amorphous HfO2 film on amorphous SiO2, O atom (bonded to 3 Hf at 2.05 to 2.29 Å; 2.8 Å from the defect's centre; 1.7 Å into the amorphous HfO2 from the interface) at Ti on Hf's site (charge -3; spin moment 1 μB; at the interface) in a stack; PBEsol ΔSCF on HSE06 geometries (remark: atoms' shifts narrowly missed their lab check; one small model of the interface; the mean of any spin-split line; includes a wider rearrangement of the stack; atoms move off their sites); O 1s XPS peak shift toward higher binding energy from the average position inside the amorphous HfO2 before the defect is introduced: -0.96 eV
amorphous phase of In-Ga-Zn-O with 1:3:6 cation stoichiometry, H atom (of a hydroxyl; nearest O at 0.965 and 2.64 Å; its O has Ga at 1.89 Å (which has 4 O), Zn at 2.06 Å (4 O)) at interstitial H (charge +1; as a hydroxyl; nearest metals Ga at 2.4 Å, Zn at 2.6 Å, Zn at 2.7 Å, Zn at 2.8 Å and Ga at 3.2 Å); HSE06 on r²SCAN geometries (remark: such values missed their lab check, which had only other elements; a learned potential made the glass); ²H QCC (C_Q): 0.308 MHz; EFG asymmetry parameter η: 0.07